Simulation summary

* Au$_5$Ga$_2$Ge$_2$ [C2/m, monoclinic], zinc at the gallium position (Zn$_{\mathrm{Ga}}$), substitution level 1/6: PBEsol average DOS within approximately ±0.4 eV of the Fermi level 0.355 states/eV per atom